Relaxed structures from a DFT study of Au on Ta's site at the 1/2⟨111⟩ edge dislocation in Ta (Im-3m)

They can include metastable forms and reference structures, such as a clean host or a free molecule. Learned potentials proposed many of the starting structures, and made any amorphous part.

The defect in the dipole's cell (AuTa413), relaxed in PBEsol with the first 234 atoms held:
414
Lattice="32.7401 0 0 0.522 27.8847 -2.6796 0 0 8.0389" pbc="T T T"
Ta 11.855 17.828 -1.352
Ta 14.636 17.769 -1.359
Ta 6.124 22.392 -1.351
Ta 14.77 22.425 -1.352
Ta 9.01 22.459 -1.354
Ta 11.891 22.471 -1.352
Ta 3.021 26.77 -1.357
Ta 6.016 26.922 -1.368
Ta 8.977 27.024 -1.365
Ta 6.289 17.736 -1.341
Ta 9.064 17.816 -1.35
Ta 17.841 26.846 -1.341
Ta 11.919 27.045 -1.347
Ta 14.866 26.98 -1.337
Ta 6.184 5.792 -0.051
Ta 9.29 5.956 -0.074
Ta 5.526 10.532 -0.064
Ta 8.22 10.731 -0.057
Ta 0.45 1.016 0.001
Ta 18.372 1.148 -0.014
Ta 3.452 1.175 -0.011
Ta 6.456 1.334 -0.024
Ta 15.372 1.312 -0.002
Ta 9.433 1.44 -0.022
Ta 12.394 1.43 0
Ta 24.4 5.441 -0.013
Ta 27.278 5.415 -0.011
Ta 30.16 5.448 -0.01
Ta 0.31 5.53 -0.017
Ta 21.514 5.519 -0.007
Ta 3.221 5.647 -0.031
Ta 18.609 5.633 0.006
Ta 15.654 5.775 0.022
Ta 2.827 10.346 -0.049
Ta 18.999 10.337 0.022
Ta 16.301 10.52 0.037
Ta 13.612 10.721 0.035
Ta 10.917 10.816 -0.008
Ta 5.425 15.317 -0.012
Ta 8.166 15.443 -0.017
Ta 13.68 15.44 -0.005
Ta 10.923 15.487 -0.01
Ta 5.278 20.05 0.007
Ta 8.097 20.133 -0.005
Ta 13.757 20.134 -0.019
Ta 10.927 20.164 -0.012
Ta 5.075 24.625 -0.025
Ta 8.014 24.724 -0.022
Ta 13.852 24.733 -0.004
Ta 10.933 24.766 -0.014
Ta 12.561 5.95 0.053
Ta 7.46 8.271 1.176
Ta 10.058 8.4 1.231
Ta 26.304 3.124 1.326
Ta 29.222 3.143 1.336
Ta 23.382 3.18 1.318
Ta 32.152 3.226 1.341
Ta 20.44 3.291 1.316
Ta 2.375 3.358 1.334
Ta 17.459 3.445 1.331
Ta 5.379 3.523 1.317
Ta 14.437 3.62 1.349
Ta 8.407 3.675 1.308
Ta 11.422 3.705 1.332
Ta 26.337 7.727 1.329
Ta 29.168 7.74 1.324
Ta 23.509 7.775 1.338
Ta 31.992 7.807 1.313
Ta 2.052 7.918 1.29
Ta 4.8 8.064 1.252
Ta 4.556 12.866 1.307
Ta 7.261 13.045 1.297
Ta 10 13.134 1.318
Ta 7.211 17.77 1.335
Ta 9.994 17.827 1.328
Ta 12.784 17.816 1.326
Ta 7.087 22.419 1.327
Ta 9.971 22.469 1.326
Ta 12.85 22.462 1.329
Ta 4.022 26.824 1.318
Ta 15.854 26.941 1.343
Ta 7.006 26.964 1.311
Ta 9.959 27.041 1.319
Ta 12.899 27.032 1.338
Ta 20.7 7.869 1.353
Ta 17.931 8 1.388
Ta 15.235 8.176 1.435
Ta 15.479 12.982 1.357
Ta 12.756 13.113 1.352
Ta 12.629 8.385 1.503
Ta 4.202 5.692 2.644
Ta 7.202 5.856 2.614
Ta 10.363 5.958 2.646
Ta 1.011 10.242 2.645
Ta 3.728 10.404 2.624
Ta 6.424 10.602 2.617
Ta 9.121 10.777 2.63
Ta 1.449 1.067 2.677
Ta 19.371 1.094 2.661
Ta 4.454 1.229 2.664
Ta 16.371 1.258 2.674
Ta 7.45 1.376 2.654
Ta 13.385 1.398 2.68
Ta 10.42 1.453 2.664
Ta 25.359 5.426 2.667
Ta 28.238 5.42 2.67
Ta 22.477 5.488 2.669
Ta 31.122 5.47 2.668
Ta 1.277 5.566 2.659
Ta 19.581 5.592 2.681
Ta 16.645 5.724 2.694
Ta 13.601 5.907 2.734
Ta 17.199 10.456 2.713
Ta 14.51 10.66 2.716
Ta 11.815 10.803 2.696
Ta 6.336 15.366 2.664
Ta 14.595 15.405 2.675
Ta 9.084 15.467 2.664
Ta 11.843 15.481 2.672
Ta 6.216 20.083 2.682
Ta 9.04 20.15 2.671
Ta 14.699 20.112 2.657
Ta 11.871 20.161 2.666
Ta 6.058 24.664 2.655
Ta 8.988 24.746 2.66
Ta 14.828 24.707 2.678
Ta 11.906 24.763 2.67
Ta 8.321 8.349 3.827
Ta 5.696 8.124 3.917
Ta 27.276 3.122 4.009
Ta 21.424 3.248 3.995
Ta 24.357 3.154 4
Ta 30.196 3.165 4.017
Ta 0.395 3.265 4.02
Ta 3.371 3.411 4.008
Ta 18.457 3.39 4.005
Ta 6.389 3.582 3.99
Ta 15.448 3.561 4.022
Ta 9.412 3.696 3.997
Ta 12.428 3.689 4.02
Ta 27.281 7.724 4.008
Ta 0.189 7.84 3.988
Ta 21.633 7.833 4.026
Ta 24.45 7.754 4.015
Ta 30.111 7.757 4.001
Ta 2.975 7.963 3.957
Ta 10.906 8.393 4.021
Ta 5.456 12.93 3.983
Ta 16.379 12.921 4.033
Ta 8.17 13.087 3.979
Ta 10.92 13.139 4.009
Ta 13.668 13.081 4.038
Ta 5.37 17.695 4.024
Ta 8.136 17.797 4.011
Ta 10.925 17.831 4.008
Ta 13.711 17.797 4.004
Ta 5.159 22.36 4.012
Ta 8.049 22.442 4.005
Ta 13.809 22.446 4.009
Ta 10.931 22.473 4.006
Ta 5.021 26.875 3.994
Ta 16.845 26.896 4.022
Ta 7.993 26.998 3.992
Ta 10.939 27.048 4.005
Ta 13.882 27.01 4.021
Ta 18.849 7.953 4.055
Ta 16.126 8.109 4.093
Ta 13.497 8.335 4.184
Ta 17.372 1.202 5.349
Ta 5.456 1.284 5.339
Ta 8.444 1.413 5.335
Ta 26.318 5.417 5.347
Ta 29.198 5.43 5.35
Ta 23.439 5.462 5.347
Ta 32.085 5.498 5.346
Ta 2.246 5.605 5.333
Ta 5.189 5.74 5.317
Ta 8.249 5.922 5.276
Ta 1.921 10.292 5.318
Ta 4.627 10.466 5.299
Ta 7.32 10.672 5.3
Ta 10.018 10.806 5.327
Ta 7.25 15.409 5.342
Ta 10.004 15.482 5.346
Ta 12.814 20.15 5.343
Ta 9.983 20.16 5.349
Ta 4.088 24.581 5.337
Ta 7.038 24.697 5.336
Ta 9.961 24.76 5.342
Ta 32.195 0.968 5.363
Ta 2.45 1.121 5.352
Ta 11.407 1.449 5.353
Ta 14.378 1.357 5.36
Ta 20.549 5.554 5.356
Ta 17.63 5.677 5.368
Ta 14.644 5.837 5.394
Ta 11.507 5.959 5.377
Ta 18.097 10.394 5.388
Ta 15.404 10.589 5.397
Ta 12.712 10.77 5.39
Ta 4.518 15.263 5.351
Ta 15.508 15.362 5.352
Ta 12.762 15.465 5.354
Ta 7.156 20.11 5.358
Ta 15.805 24.675 5.359
Ta 12.879 24.753 5.352
Ta 9.189 8.391 6.52
Ta 3.892 8.011 6.624
Ta 6.586 8.191 6.572
Ta 25.331 3.135 6.682
Ta 28.249 3.129 6.692
Ta 22.405 3.211 6.675
Ta 31.172 3.193 6.699
Ta 1.382 3.31 6.697
Ta 19.451 3.338 6.679
Ta 4.373 3.466 6.682
Ta 16.456 3.501 6.696
Ta 7.401 3.637 6.664
Ta 10.419 3.708 6.684
Ta 13.432 3.663 6.708
Ta 25.393 7.737 6.691
Ta 28.225 7.728 6.686
Ta 22.569 7.802 6.701
Ta 31.052 7.78 6.677
Ta 1.123 7.877 6.66
Ta 19.771 7.909 6.722
Ta 3.656 12.804 6.67
Ta 6.357 12.991 6.659
Ta 14.575 13.037 6.719
Ta 9.083 13.117 6.666
Ta 11.839 13.132 6.7
Ta 17.023 8.051 6.76
Ta 14.357 8.252 6.83
Ta 11.758 8.401 6.805
Ta 25.484 17.081 -1.362
Ta 22.804 17.31 -1.392
Ta 20.098 17.488 -1.383
Ta 17.387 17.648 -1.371
Ta 26.707 21.891 -1.366
Ta 23.554 22.047 -1.381
Ta 20.561 22.215 -1.359
Ta 17.656 22.336 -1.356
Ta 26.805 26.425 -1.355
Ta 23.845 26.512 -1.364
Ta 20.844 26.681 -1.352
Ta 28.204 17.093 -1.345
Ta 30.876 17.245 -1.32
Ta 0.835 17.427 -1.309
Ta 3.546 17.598 -1.325
Ta 30.003 21.984 -1.309
Ta 33.041 22.156 -1.324
Ta 3.229 22.285 -1.34
Ta 29.76 26.473 -1.335
Ta 32.753 26.61 -1.346
Ta 24.706 19.564 -0.205
Ta 22.076 19.774 -0.092
Ta 27.269 0.834 -0.008
Ta 24.33 0.869 -0.023
Ta 30.214 0.891 0.003
Ta 21.37 0.985 -0.026
Ta 24.496 10.09 -0.006
Ta 27.282 10.056 -0.013
Ta 30.07 10.096 -0.017
Ta 21.731 10.191 0.005
Ta 32.836 10.198 -0.029
Ta 24.534 14.79 -0.022
Ta 27.285 14.757 -0.016
Ta 30.038 14.812 0.01
Ta 21.823 14.967 -0.031
Ta 32.744 14.971 0.008
Ta 2.707 15.147 -0.002
Ta 19.126 15.146 -0.021
Ta 16.415 15.311 -0.01
Ta 27.291 19.458 0.032
Ta 2.491 19.925 0.03
Ta 19.348 19.935 -0.048
Ta 16.569 20.054 -0.029
Ta 25.799 24.175 -0.014
Ta 28.804 24.181 -0.003
Ta 22.771 24.315 -0.012
Ta 31.833 24.316 -0.002
Ta 2.107 24.484 -0.016
Ta 19.756 24.497 -0.005
Ta 16.786 24.64 0.003
Ta 29.865 19.57 0.116
Ta 32.508 19.771 0.069
Ta 26.364 12.41 1.324
Ta 29.125 12.424 1.327
Ta 23.61 12.48 1.325
Ta 31.87 12.533 1.328
Ta 20.884 12.629 1.334
Ta 1.851 12.688 1.318
Ta 18.179 12.796 1.346
Ta 26.386 17.084 1.313
Ta 29.074 17.136 1.348
Ta 23.697 17.231 1.295
Ta 21.004 17.431 1.289
Ta 4.455 17.648 1.349
Ta 18.299 17.6 1.304
Ta 15.555 17.734 1.317
Ta 27.883 21.908 1.346
Ta 24.632 21.96 1.287
Ta 1.283 22.2 1.345
Ta 21.563 22.157 1.315
Ta 4.197 22.324 1.335
Ta 18.623 22.297 1.321
Ta 15.729 22.4 1.327
Ta 27.787 26.424 1.337
Ta 24.829 26.473 1.317
Ta 30.759 26.517 1.342
Ta 21.847 26.625 1.322
Ta 1.019 26.666 1.329
Ta 18.843 26.792 1.337
Ta 31.774 17.305 1.372
Ta 1.731 17.489 1.365
Ta 31.04 22.045 1.358
Ta 25.55 19.478 2.502
Ta 22.721 14.899 2.644
Ta 22.966 19.704 2.583
Ta 20.265 19.887 2.612
Ta 17.504 20.017 2.644
Ta 25.311 0.848 2.66
Ta 28.247 0.844 2.678
Ta 22.361 0.941 2.651
Ta 31.202 0.927 2.683
Ta 25.425 10.07 2.67
Ta 28.214 10.062 2.665
Ta 30.996 10.123 2.659
Ta 22.65 10.152 2.68
Ta 19.906 10.284 2.695
Ta 28.215 14.741 2.662
Ta 25.454 14.778 2.655
Ta 30.943 14.86 2.69
Ta 0.905 15.031 2.686
Ta 20.027 15.088 2.655
Ta 3.612 15.206 2.674
Ta 17.323 15.258 2.666
Ta 0.666 19.831 2.727
Ta 3.418 19.97 2.699
Ta 26.786 24.148 2.677
Ta 29.819 24.214 2.679
Ta 23.778 24.253 2.659
Ta 20.76 24.438 2.671
Ta 32.849 24.377 2.672
Ta 3.103 24.536 2.66
Ta 17.772 24.597 2.682
Ta 28.118 19.488 2.799
Ta 30.72 19.646 2.793
Ta 24.525 12.446 4.003
Ta 27.284 12.402 4.007
Ta 30.041 12.456 4.01
Ta 21.789 12.574 4.011
Ta 32.779 12.581 4.007
Ta 2.753 12.747 3.993
Ta 19.078 12.738 4.022
Ta 27.286 17.037 3.985
Ta 24.568 17.156 3.972
Ta 29.968 17.2 4.04
Ta 21.904 17.37 3.975
Ta 32.677 17.367 4.05
Ta 2.636 17.545 4.04
Ta 19.2 17.545 3.976
Ta 16.472 17.694 3.992
Ta 25.684 21.896 3.969
Ta 29.026 21.962 4.031
Ta 22.552 22.105 3.983
Ta 32.064 22.11 4.034
Ta 2.258 22.245 4.021
Ta 19.592 22.257 3.993
Ta 16.692 22.369 4.003
Ta 25.819 26.438 4.001
Ta 28.769 26.436 4.025
Ta 22.85 26.564 3.998
Ta 31.755 26.561 4.018
Ta 2.023 26.72 4.005
Ta 19.845 26.735 4.013
Ta 23.788 19.645 5.221
Ta 26.291 0.835 5.346
Ta 23.348 0.901 5.333
Ta 20.373 1.038 5.337
Ta 26.353 10.06 5.348
Ta 29.142 10.077 5.345
Ta 31.917 10.16 5.335
Ta 26.369 14.75 5.338
Ta 23.633 14.856 5.327
Ta 20.925 15.029 5.332
Ta 18.226 15.203 5.342
Au 26.402 19.341 5.287
Ta 21.144 19.838 5.29
Ta 18.424 19.977 5.317
Ta 15.635 20.085 5.333
Ta 24.8 24.183 5.328
Ta 1.109 24.433 5.348
Ta 21.762 24.379 5.348
Ta 29.229 0.862 5.362
Ta 23.571 10.118 5.356
Ta 20.816 10.237 5.369
Ta 29.119 14.788 5.358
Ta 31.842 14.915 5.369
Ta 1.805 15.09 5.361
Ta 31.629 19.715 5.437
Ta 1.574 19.88 5.398
Ta 4.345 20.011 5.373
Ta 27.793 24.138 5.366
Ta 30.824 24.262 5.362
Ta 18.759 24.55 5.359
Ta 29.011 19.545 5.485
Ta 25.446 12.422 6.682
Ta 28.206 12.41 6.686
Ta 22.699 12.527 6.684
Ta 30.957 12.491 6.687
Ta 0.948 12.632 6.682
Ta 19.981 12.683 6.697
Ta 17.279 12.857 6.709

The defect in the dipole's cell (AuTa413), relaxed in PBEsol with the first 233 atoms held:
414
Lattice="32.7401 0 0 0.522 27.8847 -2.6796 0 0 8.0389" pbc="T T T"
Ta 11.855 17.828 -1.352
Ta 14.636 17.769 -1.359
Ta 6.124 22.392 -1.351
Ta 14.77 22.425 -1.352
Ta 9.01 22.459 -1.354
Ta 11.891 22.471 -1.352
Ta 6.016 26.922 -1.368
Ta 8.977 27.024 -1.365
Ta 6.289 17.736 -1.341
Ta 9.064 17.816 -1.35
Ta 17.841 26.846 -1.341
Ta 11.919 27.045 -1.347
Ta 14.866 26.98 -1.337
Ta 6.184 5.792 -0.051
Ta 9.29 5.956 -0.074
Ta 5.526 10.532 -0.064
Ta 8.22 10.731 -0.057
Ta 0.45 1.016 0.001
Ta 18.372 1.148 -0.014
Ta 3.452 1.175 -0.011
Ta 6.456 1.334 -0.024
Ta 15.372 1.312 -0.002
Ta 9.433 1.44 -0.022
Ta 12.394 1.43 0
Ta 24.4 5.441 -0.013
Ta 27.278 5.415 -0.011
Ta 30.16 5.448 -0.01
Ta 0.31 5.53 -0.017
Ta 21.514 5.519 -0.007
Ta 3.221 5.647 -0.031
Ta 18.609 5.633 0.006
Ta 15.654 5.775 0.022
Ta 2.827 10.346 -0.049
Ta 18.999 10.337 0.022
Ta 16.301 10.52 0.037
Ta 13.612 10.721 0.035
Ta 10.917 10.816 -0.008
Ta 5.425 15.317 -0.012
Ta 16.416 15.313 -0.011
Ta 8.166 15.443 -0.017
Ta 13.68 15.44 -0.005
Ta 10.923 15.487 -0.01
Ta 8.097 20.133 -0.005
Ta 13.757 20.134 -0.019
Ta 10.927 20.164 -0.012
Ta 5.075 24.625 -0.025
Ta 16.786 24.638 0.001
Ta 8.014 24.724 -0.022
Ta 13.852 24.733 -0.004
Ta 10.933 24.766 -0.014
Ta 12.561 5.95 0.053
Ta 7.46 8.271 1.176
Ta 10.058 8.4 1.231
Ta 26.304 3.124 1.326
Ta 29.222 3.143 1.336
Ta 23.382 3.18 1.318
Ta 32.152 3.226 1.341
Ta 20.44 3.291 1.316
Ta 2.375 3.358 1.334
Ta 17.459 3.445 1.331
Ta 5.379 3.523 1.317
Ta 14.437 3.62 1.349
Ta 8.407 3.675 1.308
Ta 11.422 3.705 1.332
Ta 26.337 7.727 1.329
Ta 29.168 7.74 1.324
Ta 23.509 7.775 1.338
Ta 31.992 7.807 1.313
Ta 2.052 7.918 1.29
Ta 4.8 8.064 1.252
Ta 4.556 12.866 1.307
Ta 7.261 13.045 1.297
Ta 10 13.134 1.318
Ta 15.557 17.735 1.316
Ta 7.211 17.77 1.335
Ta 9.994 17.827 1.328
Ta 12.784 17.816 1.326
Ta 7.087 22.419 1.327
Ta 15.732 22.398 1.326
Ta 9.971 22.469 1.326
Ta 12.85 22.462 1.329
Ta 4.022 26.824 1.318
Ta 15.854 26.941 1.343
Ta 7.006 26.964 1.311
Ta 9.959 27.041 1.319
Ta 12.899 27.032 1.338
Ta 20.7 7.869 1.353
Ta 17.931 8 1.388
Ta 15.235 8.176 1.435
Ta 15.479 12.982 1.357
Ta 12.756 13.113 1.352
Ta 12.629 8.385 1.503
Ta 4.202 5.692 2.644
Ta 7.202 5.856 2.614
Ta 10.363 5.958 2.646
Ta 3.728 10.404 2.624
Ta 6.424 10.602 2.617
Ta 9.121 10.777 2.63
Ta 1.449 1.067 2.677
Ta 19.371 1.094 2.661
Ta 4.454 1.229 2.664
Ta 16.371 1.258 2.674
Ta 7.45 1.376 2.654
Ta 13.385 1.398 2.68
Ta 10.42 1.453 2.664
Ta 25.359 5.426 2.667
Ta 28.238 5.42 2.67
Ta 22.477 5.488 2.669
Ta 31.122 5.47 2.668
Ta 1.277 5.566 2.659
Ta 19.581 5.592 2.681
Ta 16.645 5.724 2.694
Ta 13.601 5.907 2.734
Ta 19.905 10.285 2.695
Ta 17.199 10.456 2.713
Ta 14.51 10.66 2.716
Ta 11.815 10.803 2.696
Ta 6.336 15.366 2.664
Ta 14.595 15.405 2.675
Ta 9.084 15.467 2.664
Ta 11.843 15.481 2.672
Ta 6.216 20.083 2.682
Ta 9.04 20.15 2.671
Ta 14.699 20.112 2.657
Ta 11.871 20.161 2.666
Ta 6.058 24.664 2.655
Ta 8.988 24.746 2.66
Ta 14.828 24.707 2.678
Ta 11.906 24.763 2.67
Ta 8.321 8.349 3.827
Ta 5.696 8.124 3.917
Ta 27.276 3.122 4.009
Ta 21.424 3.248 3.995
Ta 24.357 3.154 4
Ta 30.196 3.165 4.017
Ta 0.395 3.265 4.02
Ta 3.371 3.411 4.008
Ta 18.457 3.39 4.005
Ta 6.389 3.582 3.99
Ta 15.448 3.561 4.022
Ta 9.412 3.696 3.997
Ta 12.428 3.689 4.02
Ta 27.281 7.724 4.008
Ta 0.189 7.84 3.988
Ta 21.633 7.833 4.026
Ta 24.45 7.754 4.015
Ta 30.111 7.757 4.001
Ta 2.975 7.963 3.957
Ta 10.906 8.393 4.021
Ta 5.456 12.93 3.983
Ta 16.379 12.921 4.033
Ta 8.17 13.087 3.979
Ta 10.92 13.139 4.009
Ta 13.668 13.081 4.038
Ta 8.136 17.797 4.011
Ta 10.925 17.831 4.008
Ta 13.711 17.797 4.004
Ta 8.049 22.442 4.005
Ta 13.809 22.446 4.009
Ta 10.931 22.473 4.006
Ta 5.021 26.875 3.994
Ta 16.845 26.896 4.022
Ta 7.993 26.998 3.992
Ta 10.939 27.048 4.005
Ta 13.882 27.01 4.021
Ta 18.849 7.953 4.055
Ta 16.126 8.109 4.093
Ta 13.497 8.335 4.184
Ta 20.37 1.039 5.337
Ta 17.372 1.202 5.349
Ta 5.456 1.284 5.339
Ta 8.444 1.413 5.335
Ta 26.318 5.417 5.347
Ta 29.198 5.43 5.35
Ta 23.439 5.462 5.347
Ta 32.085 5.498 5.346
Ta 2.246 5.605 5.333
Ta 5.189 5.74 5.317
Ta 8.249 5.922 5.276
Ta 1.921 10.292 5.318
Ta 4.627 10.466 5.299
Ta 7.32 10.672 5.3
Ta 10.018 10.806 5.327
Ta 7.25 15.409 5.342
Ta 10.004 15.482 5.346
Ta 12.814 20.15 5.343
Ta 15.638 20.085 5.333
Ta 9.983 20.16 5.349
Ta 7.038 24.697 5.336
Ta 9.961 24.76 5.342
Ta 2.45 1.121 5.352
Ta 11.407 1.449 5.353
Ta 14.378 1.357 5.36
Ta 20.549 5.554 5.356
Ta 17.63 5.677 5.368
Ta 14.644 5.837 5.394
Ta 11.507 5.959 5.377
Ta 18.097 10.394 5.388
Ta 15.404 10.589 5.397
Ta 12.712 10.77 5.39
Ta 15.508 15.362 5.352
Ta 12.762 15.465 5.354
Ta 7.156 20.11 5.358
Ta 15.805 24.675 5.359
Ta 12.879 24.753 5.352
Ta 9.189 8.391 6.52
Ta 3.892 8.011 6.624
Ta 6.586 8.191 6.572
Ta 25.331 3.135 6.682
Ta 28.249 3.129 6.692
Ta 22.405 3.211 6.675
Ta 31.172 3.193 6.699
Ta 1.382 3.31 6.697
Ta 19.451 3.338 6.679
Ta 4.373 3.466 6.682
Ta 16.456 3.501 6.696
Ta 7.401 3.637 6.664
Ta 10.419 3.708 6.684
Ta 13.432 3.663 6.708
Ta 25.393 7.737 6.691
Ta 28.225 7.728 6.686
Ta 22.569 7.802 6.701
Ta 31.052 7.78 6.677
Ta 1.123 7.877 6.66
Ta 19.771 7.909 6.722
Ta 17.279 12.858 6.708
Ta 6.357 12.991 6.659
Ta 14.575 13.037 6.719
Ta 9.083 13.117 6.666
Ta 11.839 13.132 6.7
Ta 17.023 8.051 6.76
Ta 14.357 8.252 6.83
Ta 11.758 8.401 6.805
Ta 28.193 17.045 -1.36
Ta 25.471 17.117 -1.374
Ta 22.806 17.311 -1.383
Ta 20.107 17.49 -1.386
Ta 17.388 17.649 -1.372
Ta 26.761 21.88 -1.368
Ta 23.554 22.051 -1.378
Ta 20.566 22.213 -1.37
Ta 17.656 22.333 -1.358
Ta 26.803 26.422 -1.354
Ta 23.843 26.52 -1.365
Ta 20.843 26.682 -1.351
Ta 3.023 26.773 -1.358
Ta 30.874 17.252 -1.317
Ta 0.841 17.429 -1.315
Ta 3.546 17.599 -1.326
Ta 30.031 21.996 -1.325
Ta 33.05 22.159 -1.336
Ta 3.23 22.288 -1.344
Ta 29.757 26.462 -1.336
Ta 32.753 26.608 -1.346
Ta 24.685 19.592 -0.147
Ta 22.055 19.783 -0.079
Ta 27.271 0.833 -0.009
Ta 24.333 0.872 -0.025
Ta 30.213 0.888 0.004
Ta 21.369 0.99 -0.025
Ta 24.496 10.092 -0.007
Ta 27.282 10.057 -0.013
Ta 30.07 10.096 -0.018
Ta 21.731 10.195 0.005
Ta 32.836 10.199 -0.03
Ta 27.286 14.742 -0.013
Ta 24.543 14.817 -0.028
Ta 30.032 14.816 0.004
Ta 21.828 14.973 -0.03
Ta 32.747 14.972 0.005
Ta 2.707 15.149 -0.003
Ta 19.129 15.147 -0.022
Au 27.294 19.321 -0.015
Ta 2.497 19.928 0.027
Ta 19.352 19.933 -0.05
Ta 5.28 20.049 0.007
Ta 16.573 20.052 -0.03
Ta 28.789 24.148 0.008
Ta 25.794 24.153 -0.031
Ta 22.76 24.325 -0.016
Ta 31.827 24.311 -0.005
Ta 2.105 24.486 -0.018
Ta 19.749 24.501 -0.004
Ta 29.903 19.588 0.125
Ta 32.532 19.777 0.057
Ta 26.364 12.406 1.324
Ta 29.125 12.423 1.328
Ta 23.611 12.488 1.324
Ta 31.87 12.531 1.325
Ta 20.885 12.63 1.333
Ta 1.852 12.688 1.317
Ta 18.18 12.799 1.346
Ta 26.387 17.047 1.332
Ta 29.108 17.115 1.347
Ta 23.707 17.256 1.292
Ta 21.003 17.431 1.294
Ta 4.457 17.648 1.348
Ta 18.3 17.6 1.304
Ta 27.8 21.88 1.343
Ta 24.549 22.003 1.303
Ta 1.282 22.203 1.348
Ta 21.537 22.169 1.316
Ta 4.196 22.325 1.335
Ta 18.622 22.296 1.321
Ta 27.79 26.42 1.329
Ta 24.836 26.473 1.312
Ta 30.751 26.506 1.342
Ta 21.842 26.628 1.323
Ta 1.013 26.662 1.329
Ta 18.838 26.794 1.336
Ta 31.776 17.308 1.359
Ta 1.738 17.488 1.365
Ta 31.026 22.042 1.357
Ta 25.589 19.517 2.491
Ta 1.01 10.243 2.644
Ta 22.726 14.913 2.647
Ta 22.978 19.717 2.574
Ta 20.269 19.888 2.624
Ta 17.502 20.016 2.646
Ta 25.313 0.848 2.66
Ta 28.249 0.841 2.675
Ta 22.361 0.942 2.653
Ta 31.2 0.924 2.683
Ta 25.422 10.072 2.671
Ta 28.211 10.06 2.666
Ta 30.995 10.123 2.658
Ta 22.649 10.152 2.68
Ta 25.444 14.758 2.665
Ta 28.203 14.759 2.671
Ta 30.948 14.852 2.689
Ta 0.907 15.03 2.682
Ta 20.029 15.089 2.654
Ta 3.61 15.205 2.673
Ta 17.322 15.259 2.667
Ta 0.67 19.83 2.733
Ta 3.416 19.971 2.699
Ta 26.798 24.153 2.663
Ta 29.804 24.204 2.678
Ta 23.769 24.265 2.663
Ta 20.746 24.446 2.672
Ta 32.833 24.37 2.67
Ta 3.1 24.536 2.658
Ta 17.768 24.598 2.682
Ta 28.159 19.453 2.781
Ta 30.735 19.636 2.772
Ta 24.524 12.448 4.005
Ta 27.283 12.404 4.006
Ta 30.043 12.447 4.008
Ta 21.79 12.579 4.01
Ta 32.78 12.581 4.003
Ta 2.754 12.745 3.993
Ta 19.08 12.739 4.022
Ta 27.289 17.069 4.006
Ta 24.6 17.181 3.982
Ta 29.98 17.177 4.032
Ta 21.907 17.372 3.968
Ta 32.676 17.369 4.048
Ta 2.636 17.546 4.038
Ta 19.209 17.548 3.979
Ta 5.371 17.694 4.023
Ta 16.475 17.694 3.992
Ta 25.656 21.924 3.972
Ta 28.92 21.92 4.043
Ta 22.547 22.109 3.993
Ta 32.037 22.099 4.026
Ta 2.259 22.246 4.018
Ta 19.592 22.255 3.998
Ta 5.163 22.361 4.01
Ta 16.691 22.368 4.004
Ta 25.819 26.444 3.996
Ta 28.774 26.437 4.018
Ta 22.843 26.576 3.998
Ta 31.751 26.559 4.018
Ta 2.019 26.719 4.004
Ta 19.839 26.739 4.013
Ta 26.43 19.453 5.227
Ta 23.854 19.642 5.247
Ta 26.292 0.835 5.343
Ta 23.349 0.903 5.331
Ta 26.353 10.058 5.349
Ta 29.143 10.073 5.343
Ta 31.918 10.157 5.334
Ta 26.37 14.759 5.342
Ta 29.129 14.756 5.348
Ta 23.627 14.853 5.325
Ta 20.929 15.031 5.332
Ta 18.228 15.203 5.342
Ta 4.518 15.262 5.349
Ta 21.178 19.835 5.283
Ta 18.434 19.976 5.317
Ta 24.779 24.212 5.338
Ta 1.105 24.43 5.345
Ta 21.755 24.385 5.347
Ta 4.092 24.584 5.335
Ta 29.229 0.861 5.36
Ta 32.192 0.968 5.362
Ta 23.571 10.12 5.356
Ta 20.816 10.237 5.369
Ta 31.849 14.911 5.367
Ta 1.807 15.09 5.36
Ta 31.609 19.711 5.444
Ta 1.579 19.883 5.393
Ta 4.349 20.013 5.37
Ta 27.784 24.15 5.354
Ta 30.816 24.253 5.354
Ta 18.757 24.55 5.359
Ta 29 19.513 5.521
Ta 25.442 12.422 6.684
Ta 28.203 12.406 6.688
Ta 22.699 12.53 6.688
Ta 30.957 12.489 6.689
Ta 0.947 12.633 6.681
Ta 19.98 12.683 6.697
Ta 3.655 12.805 6.669
